Simulation summary

transition-state theory on HSE06-D3(BJ)//r2SCAN+rVV10 run on hydroxylated monoclinic HfO2 (001) with a bridging OH density of 7.6 nm⁻², reaction O-H* + (O)2GaMe* → (O)3Ga* + CH4 (later ligand exchange; following O-H* + GaMe3 → O-GaMe2* + CH4 and then O-H* + O-GaMe2* → (O)2GaMe* + CH4; the grafted Ga is bonded to three O of the surface), computational cell spanning 1.06 nm^2 (remark: r2SCAN+rVV10 missed its lab check on barriers; a higher saddle may lie on the way; may be largely strain) finished: log10 of the rate constant of crossing the barrier in s⁻¹ (100 °C) = -18.5, log10 of the rate constant of crossing the barrier in s⁻¹ (200 °C) = -11.9, log10 of the rate constant of crossing the barrier in s⁻¹ (300 °C) = -7.6, log10 of the rate constant of crossing the barrier in s⁻¹ (400 °C) = -4.5
transition-state theory on rev-vdW-DF2//r2SCAN+rVV10 run on SiO2(101) (α-cristobalite, 4.9 single silanols/nm²), reaction O-SiH(NMe2)2* + H2O → O-Si(NMe2)2(OH)* + H2 (co-reactant's ligand exchange; following O-H* + SiH(NMe2)3 → O-SiH(NMe2)2* + HNMe2; the grafted Si is bonded to one O of the surface), computational cell spanning 1.63 nm^2 (remark: r2SCAN+rVV10 missed its lab check on barriers; a higher saddle may lie on the way) finished: log10 of the rate constant of crossing the barrier in s⁻¹ (from the adsorbed state, 300 °C) = -1.2, log10 of the rate constant of crossing the barrier in s⁻¹ (from the adsorbed state, 400 °C) = 0.8
transition-state theory on ωB97M-V//r2SCAN+rVV10 run on hydroxylated bixbyite In2O3(111) with 3.4×10¹⁴ cm⁻² bridging OH groups, reaction O-H* + SnCl4 → O-SnCl3* + HCl (first ligand exchange), 1.78 nm² simulation cell (remark: r2SCAN+rVV10 missed its lab check on barriers; a lower path may exist; the products lie above the transition state) finished: log10 of the rate constant of crossing the barrier in s⁻¹ (from the adsorbed state, 100 °C) = -4.9, log10 of the rate constant of crossing the barrier in s⁻¹ (from the adsorbed state, 200 °C) = -1.1, log10 of the rate constant of crossing the barrier in s⁻¹ (from the adsorbed state, 300 °C) = 1.5, log10 of the rate constant of crossing the barrier in s⁻¹ (from the adsorbed state, 400 °C) = 3.2
transition-state theory on ωB97M-V//r2SCAN+rVV10 run on β-Si3N4(0001) bearing 6.0 NH2 groups and 6.0 NH groups per nm², reaction N-H* + Mn(iPr-amd)2 → N-Mn(iPr-amd)* + HiPr-amd (first ligand exchange; iPr-amd = N,N'-diisopropylacetamidinato), 1.50 nm² simulation cell (remark: r2SCAN+rVV10 missed its lab check on barriers; a higher saddle may lie on the way; the products lie above the transition state) finished: log10 of the rate constant of crossing the barrier in s⁻¹ (from the adsorbed state, 100 °C) = 7.1, log10 of the rate constant of crossing the barrier in s⁻¹ (from the adsorbed state, 200 °C) = 8.3, log10 of the rate constant of crossing the barrier in s⁻¹ (from the adsorbed state, 300 °C) = 9.1, log10 of the rate constant of crossing the barrier in s⁻¹ (from the adsorbed state, 400 °C) = 9.6
transition-state theory on r2SCAN+rVV10 run on glassy AlOF, ligand transfer F* + AlCl2(CH3) → Cl* + AlFCl(CH3), which hands Cl to a top Al atom (originally bonded to 4 F and 2 O), in-plane supercell area: 1.39 nm2 (remark: this method missed its lab check on barriers; a lower path may exist; one site of one small amorphous model; the barrier may be largely the molecule's release from another site; the products lie above the transition state; the starting site has a lower form) finished: log10 of the rate constant of crossing the barrier in s⁻¹ (from the adsorbed state, 150 °C) = -4.8, log10 of the rate constant of crossing the barrier in s⁻¹ (from the adsorbed state, 250 °C) = -1.6, log10 of the rate constant of crossing the barrier in s⁻¹ (from the adsorbed state, 350 °C) = 0.5
transition-state theory on rev-vdW-DF2//r2SCAN+rVV10 run on Ge(100)-(2×1), with one OH and one H on each dimer, and every OH on the same side of the row, reaction O-H* + SiH2Cl2 → O-SiH2Cl* + HCl (first ligand exchange), 1.28 nm² cell (remark: r2SCAN+rVV10 missed its lab check on barriers) finished: log10 of the rate constant of crossing the barrier in s⁻¹ (from the adsorbed state, 300 °C) = 10.5, log10 of the rate constant of crossing the barrier in s⁻¹ (from the adsorbed state, 400 °C) = 10.9
transition-state theory on r2SCAN+rVV10 run on otherwise clean Si(001)-2×1 with a top layer of Ge, reaction CH2* → CH* + H* (decomposition of an adsorbed fragment; the group's H moves to a surface Ge atom that is two bonds from its site) bridging the two atoms of one dimer (Ge and Ge), computational cell spanning 2.36 nm^2 (remark: this method missed its lab check on barriers) finished: log10 of the rate constant of crossing the barrier in s⁻¹ (400 °C) = -5.3, log10 of the rate constant of crossing the barrier in s⁻¹ (600 °C) = -1.0, log10 of the rate constant of crossing the barrier in s⁻¹ (800 °C) = 1.7, log10 of the rate constant of crossing the barrier in s⁻¹ (1000 °C) = 3.6
transition-state theory on rev-vdW-DF2//r2SCAN+rVV10 run on hydroxylated β-Ga2O3(010), with 5.8 terminal OH and 5.8 bridging OH per nm², reaction O-GaCl2* + H2O → O-GaCl(OH)* + HCl (co-reactant's ligand exchange; following O-H* + GaCl3 → O-GaCl2* + HCl; the grafted Ga is bonded to one O and two OH of the surface), 1.37 nm² cell (remark: r2SCAN+rVV10 missed its lab check on barriers; the barrier may be largely the molecule's release from another site; the saddle may be that of another motion) finished: log10 of the rate constant of crossing the barrier in s⁻¹ (from the adsorbed state, 300 °C) = 2.6, log10 of the rate constant of crossing the barrier in s⁻¹ (from the adsorbed state, 400 °C) = 4.0
transition-state theory on r2SCAN+rVV10 run on 4H-SiC(0001), otherwise H-terminated, reaction PH3(g) → PH2* + H* (dissociative adsorption) at two neighbouring top atoms (bare Si and bare Si), 0.98 nm² simulation cell (remark: this method missed its lab check on barriers; a spin crossing wasn't calculated) finished: log10 of the rate constant of crossing the barrier in s⁻¹ (from the adsorbed state, 1600 °C) = 12.7
transition-state theory on r2SCAN+rVV10 run on Ta(110) with 4.9 Cl per nm² on its terrace, etch step *TaO + *Cl → TaOCl(g) (the Ta is an adatom, and takes Cl from the terrace), 1.23 nm² cell (remark: not checked against measurements; a higher saddle may lie on the way; other bonds change too; the products lie above the transition state) finished: log10 of the rate constant of crossing the barrier in s⁻¹ (25 °C) = 6.0, log10 of the rate constant of crossing the barrier in s⁻¹ (250 °C) = 8.7, log10 of the rate constant of crossing the barrier in s⁻¹ (600 °C) = 10.2
transition-state theory on rev-vdW-DF2//r2SCAN+rVV10 run on Cu(110) clean surface, reaction N2H4 → NH2* + NH2* (dissociative adsorption), 1.08 nm² simulation cell (remark: r2SCAN+rVV10 missed its lab check on barriers; a structure isn't fully relaxed) finished: log10 of the rate constant of crossing the barrier in s⁻¹ (from the adsorbed state, 100 °C) = 4.8, log10 of the rate constant of crossing the barrier in s⁻¹ (from the adsorbed state, 200 °C) = 6.7, log10 of the rate constant of crossing the barrier in s⁻¹ (from the adsorbed state, 300 °C) = 7.9, log10 of the rate constant of crossing the barrier in s⁻¹ (from the adsorbed state, 400 °C) = 8.8
transition-state theory on r2SCAN+rVV10 run on a-Si2N2O with coverages of 1.7 nm⁻² for NH2, 3.4 nm⁻² for OH and 3.4 nm⁻² for NH, etch step (*NH)2(*O)SiF + HCl(g) → (*NH)2SiClF + *OH (HCl breaking the Si-O back bond), Si center with initial d(Si–F) = 1.59 Å, d(Si–O) = 1.64 Å and d(Si–N) = 1.69, 1.71 Å, breaking the 1.64 Å bond, cell area 1.18 nm² (remark: this method missed its lab check on barriers; a higher saddle may lie on the way; a proton is already shared or passed in the adsorbed state; its edge-sharing tetrahedra may be unusually reactive; one patch of a glass that a learned potential made; one site of one small amorphous model; the surface is metastable, as it has a lower form) finished: log10 of the rate constant of crossing the barrier in s⁻¹ (from the adsorbed state, 25 °C) = -19.3, log10 of the rate constant of crossing the barrier in s⁻¹ (from the adsorbed state, 250 °C) = -5.4, log10 of the rate constant of crossing the barrier in s⁻¹ (from the adsorbed state, 600 °C) = 2.1
transition-state theory on rev-vdW-DF2//r2SCAN+rVV10 run on hydroxylated monoclinic ZrO2 (-111) with terminal OH, bridging OH and H2O densities of 2.3, 2.3 and 2.3 nm⁻² respectively, reaction O-H* + Ti(OiPr)4 → O-Ti(OiPr)3* + iPrOH (first ligand exchange), 1.33 nm² simulation cell (remark: r2SCAN+rVV10 missed its lab check on barriers; the products lie above the transition state) finished: log10 of the rate constant of crossing the barrier in s⁻¹ (from the adsorbed state, 100 °C) = 5.2, log10 of the rate constant of crossing the barrier in s⁻¹ (from the adsorbed state, 200 °C) = 6.9, log10 of the rate constant of crossing the barrier in s⁻¹ (from the adsorbed state, 300 °C) = 7.9, log10 of the rate constant of crossing the barrier in s⁻¹ (from the adsorbed state, 400 °C) = 8.7
transition-state theory on RPBE//r2SCAN+rVV10 run on TiO2(101) (anatase), bare, reaction AlMe2(OiPr) → AlMe(OiPr)* + Me* (dissociative adsorption), computational cell spanning 1.16 nm^2 (remark: r2SCAN+rVV10 missed its lab check on barriers; a lower path may exist) finished: log10 of the rate constant of crossing the barrier in s⁻¹ (from the adsorbed state, 100 °C) = 2.4, log10 of the rate constant of crossing the barrier in s⁻¹ (from the adsorbed state, 200 °C) = 4.8, log10 of the rate constant of crossing the barrier in s⁻¹ (from the adsorbed state, 300 °C) = 6.3, log10 of the rate constant of crossing the barrier in s⁻¹ (from the adsorbed state, 400 °C) = 7.4
transition-state theory on HSE06-D3(BJ)//r2SCAN+rVV10 run on InP(110) surface without adsorbates, reaction H2S → SH* + H* (dissociative adsorption), 1.47 nm² simulation cell (remark: r2SCAN+rVV10 missed its lab check on barriers) finished: log10 of the rate constant of crossing the barrier in s⁻¹ (from the adsorbed state, 400 °C) = 6.6
transition-state theory on r2SCAN+rVV10 run on Co(0001) clean surface, reaction ZnEt* → Zn* + Et* (further dissociation; following ZnEt2 → ZnEt* + Et*; the grafted Zn is bonded to three Co of the surface), 0.84 nm² simulation cell (remark: not checked against measurements) finished: log10 of the rate constant of crossing the barrier in s⁻¹ (100 °C) = 0.2, log10 of the rate constant of crossing the barrier in s⁻¹ (200 °C) = 2.8, log10 of the rate constant of crossing the barrier in s⁻¹ (300 °C) = 4.5, log10 of the rate constant of crossing the barrier in s⁻¹ (400 °C) = 5.7
transition-state theory on r2SCAN+rVV10 run on (2×1)-reconstructed Si(001) slab with the remaining surface sites capped by H atoms, reaction Sb(CH3)3(g) → Sb(CH3)2* + CH3* (dissociative adsorption) at the two atoms of one dimer (bare Si and bare Si), computational cell spanning 2.36 nm^2 (remark: this method missed its lab check on barriers) finished: log10 of the rate constant of crossing the barrier in s⁻¹ (from the adsorbed state, 800 °C) = 5.9, log10 of the rate constant of crossing the barrier in s⁻¹ (from the adsorbed state, 1000 °C) = 6.9
transition-state theory on HSE06-D3(BJ)//r2SCAN+rVV10 run on α-Al2O3(0001) hydroxylated to 15.3 bridging OH/nm², reaction O-InMe2* + H2O → O-InMe(OH)* + CH4 (co-reactant's ligand exchange; following O-H* + InMe3 → O-InMe2* + CH4; the grafted In is bonded to one O and one OH of the surface), computational cell spanning 1.37 nm^2 (remark: r2SCAN+rVV10 missed its lab check on barriers) finished: log10 of the rate constant of crossing the barrier in s⁻¹ (from the adsorbed state, 300 °C) = 4.7, log10 of the rate constant of crossing the barrier in s⁻¹ (from the adsorbed state, 400 °C) = 6.0
transition-state theory on r2SCAN+rVV10 run on hydroxylated bixbyite Y2O3(111), with 3.1 bridging OH per nm², reaction OH* + MeOH → OMe* + H2O (surface group's replacement), 1.94 nm² cell (remark: not checked against measurements; the product isn't quite the equation's; the products lie above the transition state) finished: log10 of the rate constant of crossing the barrier in s⁻¹ (from the adsorbed state, 100 °C) = 8.5, log10 of the rate constant of crossing the barrier in s⁻¹ (from the adsorbed state, 200 °C) = 9.5, log10 of the rate constant of crossing the barrier in s⁻¹ (from the adsorbed state, 300 °C) = 10.1, log10 of the rate constant of crossing the barrier in s⁻¹ (from the adsorbed state, 400 °C) = 10.5
transition-state theory on HSE06-D3(BJ)//r2SCAN+rVV10 run on non-crystalline Ta2O5 with 4.7 surface OH per nm², reaction O-AlMe(OiPr)* + H2O → O-Al(OH)(OiPr)* + CH4 (co-reactant's ligand exchange; following O-H* + AlMe2(OiPr) → O-AlMe(OiPr)* + CH4; the grafted Al is bonded to one O and one OH of the surface), 1.27 nm² simulation cell (remark: r2SCAN+rVV10 missed its lab check on barriers; one patch of a glass that a learned potential made) finished: log10 of the rate constant of crossing the barrier in s⁻¹ (from the adsorbed state, 300 °C) = 4.5, log10 of the rate constant of crossing the barrier in s⁻¹ (from the adsorbed state, 400 °C) = 5.8
transition-state theory on rev-vdW-DF2//r2SCAN+rVV10 run on otherwise H-terminated C(111) diamond surface, reaction SiH3* → SiH2* + H* (decomposition of an adsorbed fragment; the group's H moves to a surface C atom that is two bonds from its site) at two neighbouring top atoms (C-SiH3 and bare C), computational cell spanning 0.88 nm^2 (remark: r2SCAN+rVV10 missed its lab check on barriers) finished: log10 of the rate constant of crossing the barrier in s⁻¹ (700 °C) = 11.1, log10 of the rate constant of crossing the barrier in s⁻¹ (900 °C) = 11.4, log10 of the rate constant of crossing the barrier in s⁻¹ (1100 °C) = 11.6
transition-state theory on r2SCAN+rVV10 run on H-terminated Ge(110) except at the reaction site, reaction F* + H* → HF(g) (recombinative desorption) at two top atoms that face each other across a trough (Ge-F and Sn-H), 1.36 nm² simulation cell (remark: this method missed its lab check on barriers; the products lie above the transition state) finished: log10 of the rate constant of crossing the barrier in s⁻¹ (300 °C) = 2.8, log10 of the rate constant of crossing the barrier in s⁻¹ (400 °C) = 4.3, log10 of the rate constant of crossing the barrier in s⁻¹ (500 °C) = 5.4
transition-state theory on r2SCAN+rVV10 run on GaN(0001) with 0.75 ML OH and 0.25 ML H2O on the uppermost Ga atoms (ML per top Ga), reaction O-H* + WF6 → O-WF5* + HF (first ligand exchange), 1.05 nm² simulation cell (remark: this method missed its lab check on barriers; a higher saddle may lie on the way; other bonds change too; the polar slab has an unscreened field) finished: log10 of the rate constant of crossing the barrier in s⁻¹ (from the adsorbed state, 100 °C) = 1.1, log10 of the rate constant of crossing the barrier in s⁻¹ (from the adsorbed state, 200 °C) = 3.8, log10 of the rate constant of crossing the barrier in s⁻¹ (from the adsorbed state, 300 °C) = 5.6, log10 of the rate constant of crossing the barrier in s⁻¹ (from the adsorbed state, 400 °C) = 6.9
transition-state theory on RPBE//r2SCAN+rVV10 run on (110) face of GaAs with no preadsorbed species, etch step *GaCl2 + Cl2(g) → *GaCl2-Cl + Cl (on 1 As), where Cl is shared with Ga (Cl2 splitting its Cl-Cl bond; once the site has reacted with 2 Cl2), lateral cell size: 1.35 nm² (remark: not checked against measurements; a barrierless path may exist; a higher saddle may lie on the way; a lower path may exist; the molecule first splits at other atoms; the saddle covers only a later part of the step) finished: log10 of the rate constant of crossing the barrier in s⁻¹ (from the start of the path, 25 °C) = 8.4, log10 of the rate constant of crossing the barrier in s⁻¹ (from the start of the path, 250 °C) = 10.2, log10 of the rate constant of crossing the barrier in s⁻¹ (from the start of the path, 600 °C) = 11.2
transition-state theory on rev-vdW-DF2//r2SCAN+rVV10 run on Nb(110) clean surface, reaction N2H4 → NH2* + NH2* (dissociative adsorption), 1.23 nm² simulation cell (remark: r2SCAN+rVV10 missed its lab check on barriers) finished: log10 of the rate constant of crossing the barrier in s⁻¹ (from the adsorbed state, 100 °C) = 10.0, log10 of the rate constant of crossing the barrier in s⁻¹ (from the adsorbed state, 200 °C) = 10.6, log10 of the rate constant of crossing the barrier in s⁻¹ (from the adsorbed state, 300 °C) = 11.0, log10 of the rate constant of crossing the barrier in s⁻¹ (from the adsorbed state, 400 °C) = 11.3
transition-state theory on r2SCAN+rVV10 run on Al(111) clean surface, reaction NH2* → NH* + H* (ligand's decomposition on a metal; following NH3 → NH2* + H), 1.10 nm² simulation cell (remark: not checked against measurements) finished: log10 of the rate constant of crossing the barrier in s⁻¹ (100 °C) = -1.0, log10 of the rate constant of crossing the barrier in s⁻¹ (200 °C) = 2.0, log10 of the rate constant of crossing the barrier in s⁻¹ (300 °C) = 3.9, log10 of the rate constant of crossing the barrier in s⁻¹ (400 °C) = 5.3
transition-state theory on RPBE//r2SCAN+rVV10 run on otherwise clean AlSb(110) surface, reaction AsH2C(CH3)3(g) + CH3* → AsHC(CH3)3* + CH4(g) (exchange with a surface group; the molecule's H atom bonds to the surface group's C atom, and the rest of the molecule stays on the surface) at a surface Al atom, Sb-H at a neighbouring site, 1.61 nm² periodic surface cell (remark: not checked against measurements) finished: log10 of the rate constant of crossing the barrier in s⁻¹ (from the adsorbed state, 400 °C) = 3.4, log10 of the rate constant of crossing the barrier in s⁻¹ (from the adsorbed state, 550 °C) = 5.1, log10 of the rate constant of crossing the barrier in s⁻¹ (from the adsorbed state, 700 °C) = 6.2
transition-state theory on rev-vdW-DF2//r2SCAN+rVV10 run on hydroxylated hexagonal La2O3(0001) (10.0 OH nm⁻²), reaction O-H* + La(iPrCp)3 → O-La(iPrCp)2* + iPrCpH (first ligand exchange), 1.20 nm² simulation cell (remark: r2SCAN+rVV10 missed its lab check on barriers; a higher saddle may lie on the way; crowded by its periodic images; the products lie above the transition state) finished: log10 of the rate constant of crossing the barrier in s⁻¹ (from the adsorbed state, 100 °C) = 5.9, log10 of the rate constant of crossing the barrier in s⁻¹ (from the adsorbed state, 200 °C) = 7.3, log10 of the rate constant of crossing the barrier in s⁻¹ (from the adsorbed state, 300 °C) = 8.2, log10 of the rate constant of crossing the barrier in s⁻¹ (from the adsorbed state, 400 °C) = 8.9
transition-state theory on HSE06-D3(BJ)//r2SCAN+rVV10 run on glassy HfF4, ligand transfer F* + AlH(CH3)2 → H* + AlF(CH3)2, which hands H to a top Hf atom (originally bonded to 6 F), in-plane supercell area: 1.39 nm2 (remark: r2SCAN+rVV10 missed its lab check on barriers; a lower path may exist; one site of one small amorphous model; the barrier may be largely the molecule's release from another site; the products lie above the transition state) finished: log10 of the rate constant of crossing the barrier in s⁻¹ (from the adsorbed state, 150 °C) = -1.1, log10 of the rate constant of crossing the barrier in s⁻¹ (from the adsorbed state, 250 °C) = 1.5, log10 of the rate constant of crossing the barrier in s⁻¹ (from the adsorbed state, 350 °C) = 3.2
transition-state theory on RPBE//r2SCAN+rVV10 run on amorphous InGaZnO4 with 6.9 OH per nm², reaction O-H* + O-SiHCl2* → (O)2SiHCl* + HCl (later ligand exchange; following O-H* + SiHCl3 → O-SiHCl2* + HCl; the grafted Si is bonded to one O of the surface), 1.16 nm² cell (remark: r2SCAN+rVV10 missed its lab check on barriers; may be largely strain; one patch of a glass that a learned potential made) finished: log10 of the rate constant of crossing the barrier in s⁻¹ (100 °C) = 0.6, log10 of the rate constant of crossing the barrier in s⁻¹ (200 °C) = 3.0, log10 of the rate constant of crossing the barrier in s⁻¹ (300 °C) = 4.5, log10 of the rate constant of crossing the barrier in s⁻¹ (400 °C) = 5.5
transition-state theory on HSE06-D3(BJ)//r2SCAN+rVV10 run on otherwise clean GaSb(110) surface, reaction PH2* → PH* + H* (decomposition of an adsorbed fragment; the group's H moves to a surface Sb atom that is three or more bonds from its site, and its P atom bonds to a surface Ga atom that is two bonds from its site) at two bonded surface atoms (Ga-PH2 and Sb-H), 1.58 nm² simulation cell (remark: r2SCAN+rVV10 missed its lab check on barriers; the surface rearranged as it relaxed) finished: log10 of the rate constant of crossing the barrier in s⁻¹ (400 °C) = -1.1, log10 of the rate constant of crossing the barrier in s⁻¹ (550 °C) = 1.3, log10 of the rate constant of crossing the barrier in s⁻¹ (700 °C) = 2.9
transition-state theory on r2SCAN+rVV10 run on otherwise clean InN(10-10) surface, reaction GaCl2* → GaCl* + Cl* (decomposition of an adsorbed fragment; the group's Cl moves to a surface In atom that is three or more bonds from its site, and its Ga atom bonds to a surface N atom that is two bonds from its site) at two bonded surface atoms (In-H and N-GaCl2), 1.61 nm² simulation cell (remark: this method missed its lab check on barriers; the surface rearranged as it relaxed) finished: log10 of the rate constant of crossing the barrier in s⁻¹ (from the start of the path, 400 °C) = 11.1, log10 of the rate constant of crossing the barrier in s⁻¹ (from the start of the path, 550 °C) = 11.4, log10 of the rate constant of crossing the barrier in s⁻¹ (from the start of the path, 700 °C) = 11.6